Calculated properties

| Compound | Symmetry | Case | Method | Remark | Result |
|---|---|---|---|---|---|
| gas-phase dissociation TaCl4(OMe)⁺ → TaCl3(OMe) + Cl⁺ | - | - | ωB97M-V//ωB97X-D3(BJ) | not checked against measurements | D(0 K) 7.02 eV |
| Pd5Al3 | Pbam, No. 55 | at the r2SCAN equilibrium geometry, lattice constants ordered c < a < b | DFT-HSE06 | - | average Fermi velocity 6.19 ×10⁵ m/s |
| MgCp2 adsorbed on a free sheet of graphene | - | coverage 0.77 per nm², intact | r2SCAN+rVV10 | - | net charge of the adsorbed species by Bader partitioning 0.00 e; change in surface work function due to the adsorbate 0.03 eV |
| Si(100)-(2×1):H with one H bonded to each Si of every dimer | - | cell's unreacted Si-H bonds (7, held in place) around the step Si-H* + SiMe3(NMe2) → Si-SiMe3* + HNMe2, cell covering 1.2 square nanometres | PBEsol Born charges | not checked against measurements; rough, from few k-points | sum of the infrared intensities of their stretching vibrations before the step, for light polarized along the surface normal 95 km/mol |
| the gas-phase reaction Al(Me-amd)(CH3)2 → Al(CH3NC(CH3)NCH2)(CH3)2 + H | - | Me-amd: N,N'-dimethylacetamidinate | a collision-limit estimate on r2SCAN-D4//PBE0-D3(BJ) with Lindemann falloff | not checked against measurements | upper-limit log10 k (k in s⁻¹) at 300 °C with 100 Pa of N2 as bath gas -14.6 |
| interfacial F in the Mo(110)/SiO2(0001) coincidence interface (crystalline SiO2, α-quartz structure, O-terminated) | - | areal solute density 1/1.19 nm⁻², commensurate 17:6 surface cells, θ = 4.7°, ε(SiO2) = -0.9%, -4.3% | RPBE | not checked against measurements; an idealized interface, with no sites tried inside the SiO2; the partner has distorted | impurity segregation energy from substitutional solution in bulk molybdenum, energetically most favourable site (negative if bound) -4.26 eV |
| interstitial Zn in amorphous CaMgSi2O6 | - | q = +1, EF = Eg/2 above the VBM, average of the lowest-energy sites of all cells | r2SCAN+rVV10 on r2SCAN geometries | not checked against measurements; a learned potential made the glass | solution energy with bulk zinc as the reference state 1.37 eV; solution energy referenced to the isolated Zn atom -0.32 eV |
| amorphous SiO2 network | - | reaction Si-O + H2S → Si-SH + H-O of one molecule with one Si-O bond, one site chosen for a low-lying TS, d(Si–O) = 1.64 Å, ∠Si–O–Si = 128°, 4 O on the attacked Si, 2 Si on the leaving O | r2SCAN+rVV10 | a learned potential made the glass | ΔZPE of the pre-reaction complex (vs. free molecule + bare glass) 0.08 eV; zero-point energy (ZPE) contribution to the transition state energy, referenced to the isolated molecule and the empty glass 0.00 eV; ZPE(products) − ZPE(free reactant molecule) − ZPE(empty glass) 0.14 eV |
| amorphous InGaZnO_x (In/Ga/Zn molar ratio 2/1/1) | - | 11 O atoms (those within 4 Å of the defect) at an O vacancy holding one H (charge -1; as H on metal; the missing O was bonded to 2 Ga and 1 Zn; nearest metals Ga at 1.7 Å, Ga at 1.9 Å, Zn at 2.4 Å, Ga at 2.6 Å and Ga at 3.7 Å) | DFT-r2SCAN | not checked against measurements; a learned potential made the glass; the structure isn't a minimum in HSE06; metals trap two of the electrons, and in HSE06 such forms are almost never as stable as charge +1; without the cell's charged background, about 0.2 eV higher per unit of positive charge | initial-state ⟨EB(defect) − EB(no defect)⟩ for the O 1s level of the same atoms 0.00 eV |
| bare Cu(111) surface | - | reaction BuCCH → C6H9* + H* (by C-H scission; BuCCH = 1-hexyne), cell footprint 0.88 nm² | r2SCAN+rVV10 | this method missed its lab check on barriers | transition-state energy relative to the adsorbed state 1.60 eV; transition-state energy referenced to the reactants at infinite separation -0.44 eV |
| lattice diffusion of S in fcc Ag | - | - | DFT-r2SCAN | this method missed its lab check | E(substitutional S) − E(most stable S state there) 0.00 eV; ΔE(S_Ag–V_Ag) vs. the lowest-energy S configuration there 0.61 eV; excess energy of interstitial or interstitialcy S over the most favorable S state there 1.46 eV |
| gas-phase ion-pair formation e⁻ + InBr3(NHMe2) → InBr3⁻ + HNMe2⁺ + e⁻ | - | - | B2GP-PLYP-D3(BJ)//ωB97X-D3(BJ) | not checked against measurements | thermodynamic energy threshold E_thr at 0 K 7.25 eV |
| indium gallium zinc oxide (ZnInGaO4) | R3m, No. 160 | silicon substitutional on indium (SiIn), ordered structure, charge state +1, phonon-carrier scattering neglected, defect concentration 1×10²⁰ cm⁻³, directionally averaged | PBEsol (partly with r2SCAN force constants) + T-matrix and Boltzmann transport | the same calculation in r2SCAN missed its lab check on dopants that give free carriers; the defect's scattering is probably a little low; the real, disordered material conducts heat much less well | phonon heat conductivity at a temperature of 200 K 33.8 W/(m K); phonon heat conductivity at a temperature of 400 K 14.8 W/(m K); phonon heat conductivity at a temperature of 600 K 9.43 W/(m K) |
| formation of the CO⁺/Rh(PH3)⁻ ion pair in electron collisions with free Rh(CO)(PH3) molecules | - | - | PBE0-D3(BJ)//ωB97X-D3(BJ) | not checked against measurements; a ground state's spin is unsure | thermodynamic energy threshold E_thr at 0 K 15.45 eV |
| HF adsorbed on the Rh(111) surface precovered with 11.9 × 10^14 O atoms/cm² | - | 1.01 nm² of surface per periodic cell | RPBE//rev-vdW-DF2 | the same calculation in rev-vdW-DF2 missed its lab check on clean surfaces | energy of adsorption (negative = exothermic) -0.01 eV; adsorption energy difference from the bare surface (positive if weaker) 0.04 eV |
| wurtzite CdSe | P63mc | Ti on Cd's site, with the pure elements as reservoirs | DFT-HSE06 | a hybrid suits this metal reservoir poorly; not checked against measurements | formation energy (EF = Eg/2) -1.19 eV; energetically most favorable charge state, Fermi level halfway between VBM and CBM 1 e; formation energy at the VBM for charge state +2 -2.42 eV; formation energy at the VBM for charge state +1 -1.98 eV; formation energy at the VBM for charge state 0 -0.58 eV |
| m-ZrO2(-111) hydroxylated with 4.5 bridging OH nm⁻² | - | reaction C3H9Si* + H2O → C3H10OSi + H* at a full inhibitor layer of (dimethylamino)trimethylsilane (bound by SiMe3(NMe2) + H* → SiC3H9* + C2H7N; 3.0 per nm²), supercell area 1.33 nm², p_gas = 10 Pa | transition-state theory on rev-vdW-DF2//r2SCAN+rVV10 | r2SCAN+rVV10 missed its lab check on layers' densities and losses; a lower path may exist; with estimated vibrations | log10 of net reaction events per site per second at 150 °C, disregarding competing reactions -6.4; log10 of net reaction events per site per second at 250 °C, disregarding competing reactions -5.2; log10 of net reaction events per site per second at 350 °C, disregarding competing reactions -4.4; log10 of net reaction events per site per second at 450 °C, disregarding competing reactions -3.8 |
| otherwise clean GaN(10-10) | - | band of the N-H stretch of NH bonded to three Ga (one mode per cell) at the reacting site before the step H* + H* → H2(g) (at two bonded surface atoms (Ga-H and N-H)), cell covering 1.3 square nanometres | DFT-PBEsol | - | vibrational frequency in the harmonic approximation 3363 cm-1 |
| amorphous Al2O3 with 7.2 OH per nm² | - | reaction O-H* + MoCl5 → O-MoCl4* + HCl at a full inhibitor layer of butanoic acid (bound by nPrCOOH + OH* → C4H7O2* + H2O; 4.5 per nm²), less one molecule per cell,, 1.11 nm² cell, gas at 10 Pa | transition-state theory on r2SCAN+rVV10 | not checked against measurements; an unconfirmed saddle; one patch of a glass that a learned potential made; the reference layer relaxed to a lower form; the slab has a lower form; with estimated vibrations | activation energy for reaction out of the adsorbed state from the Arrhenius equation at 400 °C 1.93 eV; log10 of the pre-exponential factor for the reaction from the adsorbed state in s⁻¹ at 400 °C 13.2; log10 of the rate constant from the adsorbed state in s⁻¹ at 400 °C -1.2; log10 of the reaction probability at 400 °C -7.5 |
| L10 PdZn | P4/mmm, No. 123 | - | PBEsol + Boltzmann transport with electron-phonon scattering | the same calculation in r2SCAN missed its lab check | ρa(295 K), phonon-limited 4.66 μΩ·cm; c-axis phonon-limited resistivity at 295 K 2.47 μΩ·cm; electron-phonon resistivity ρe-ph at 295 K (inverse of the orientationally averaged conductivity) 3.60 μΩ·cm; EMFP at 295 K (ρλ product / phonon-limited resistivity) 30.6 nm |
| intermediate in the aqueous oxidation of the Si-Si bond of Si(SiH3)(OH)2-SiH3 (a cluster model of silicon) by peracetic acid | - | 3 further explicit waters, etchant at 1 mol/L, multistep oxidation; at this point: adduct | B3LYP-D4/C-PCM | - | distance between the central Si and the leaving Si 2.361 angstrom |
| Ga-Zn-O in the amorphous phase (Ga:Zn at. ratio 1:2) | - | Ga atom (bonded to 4 O; 3.96 Å from the defect) at an O vacancy holding one H (charge +1; as H on metal; the missing O was bonded to 4 Zn; nearest metals Zn at 1.8 Å, Zn at 2.0 Å, Zn at 2.5 Å, Zn at 3.0 Å and Ga at 3.0 Å) | LAK on r2SCAN geometries | such values missed their lab check; a learned potential made the glass | ⁷¹Ga quadrupole coupling constant (C_Q) 25.6 MHz |
| free-standing (001) slab of polar orthorhombic (Pca21) HfO2 with 6 cation layers | - | 1 Zr_Hf per 1×2 surface cell (52 Å²) in cation layer 1 from the P+ surface, 2 × (OH⁻ on P+, H⁺ on P−) adsorbed per cell, polar axis ∥ [001] | r2SCAN+rVV10 | this method missed its lab check | segregation energy from the film's middle (negative if favorable) -0.102 eV per Zr |
| oxygen vacancy (V_O) in the vicinity of the Al2O3/GaN(0001) interface | - | 3.1 Å into amorphous Al2O3 from interface 1 (Ga face, (0001), of GaN), site bonded to 3 Al | DFT-HSE06 | one site in one model | spin-only total magnetic moment of the supercell, charge state +2 0.00 μ_B; shortest Al-Al distance across the vacancy in charge state +2 3.98 angstrom |